DFT results

crystal & case & method & remark & result \\
\hline
dimerized Si(100) (2×1) fully covered by OH/H pairs, one per dimer, with the OH groups in line along one side of the row & Zr atom (in C8H25N4Zr; bonded to 4 N, and to O of the surface) of reacted Zr(NMe2)4 (turned into C8H25N4Zr (with H from the slab, on O)), coverage 0.85 per nm² & r2SCAN ΔSCF on r2SCAN+rVV10 geometries & not checked against measurements; other products may be lower; less sure, as electrons probably drifted into a level that the hole pulls down; less sure for a transition metal in a compound & core-level Zr 3d5/2 binding-energy shift (relative to Zr bonded to 4 N in gaseous Zr(NMe2)4) -0.12 eV; final-state (screening) part of the Zr 3d5/2 shift (relative to Zr bonded to 4 N in gaseous Zr(NMe2)4) -1.05 eV \\
bare Mo(110) & MoCl5 adsorbed on a full inhibitor layer of trimethoxy(propyl)silane (bound by Si(nPr)(OMe)3 → SiC5H13O2* + CH2O* + ½ H2; 2.0 per nm²), 1.54 nm² cell, gas at 10 Pa & transition-state theory on optB88-vdW//r2SCAN+rVV10 & not checked against measurements; the adsorbed precursor is ionized, so this holds only at about one per cell; with estimated vibrations & log10 of the fractional coverage of physisorbed or chemisorbed intact molecules in equilibrium with the gas at 400 °C, not counting reactions 0.0 \\
amorphous InGaZnO_x (In/Ga/Zn molar ratio 4/2/3) & Zn atom (bonded to 4 O; 3.86 Å from the defect) at an O vacancy holding two H (charge 0; as two H on metals; the missing O was bonded to 3 In; nearest metals In at 1.9 Å, In at 2.2 Å, In at 2.3 Å, Zn at 2.9 Å and Zn at 3.2 Å) & HSE06 on r2SCAN geometries & such values missed their lab check; a learned potential made the glass & ⁶⁷Zn quadrupolar coupling constant C_Q -31.0 MHz \\
amorphous HfO$_{2}$ with 6.7×10¹⁴ OH/cm² & reaction O-H* + Hf(MeCp)2Me2 → O-Hf(MeCp)Me2* + MeCpH (Hf(MeCp)2Me2 = dimethylbis(methylcyclopentadienyl)hafnium) at a full inhibitor layer of aniline (bound by aniline + OH* → C6H6N* + H2O; 4.2 per nm²), less one molecule per cell,, 1.19 nm² cell, gas at 10 Pa & transition-state theory on ωB97M-V//r2SCAN+rVV10 & not checked against measurements; a surface atom is drawn up, over an unknown barrier; an unconfirmed saddle; one patch of a glass that a learned potential made; with estimated vibrations & log10(r$_{net}$ / s⁻¹) per site at 150 °C, competing reactions neglected -28.9; log10(r$_{net}$ / s⁻¹) per site at 250 °C, competing reactions neglected -23.9; log10(r$_{net}$ / s⁻¹) per site at 350 °C, competing reactions neglected -20.5 \\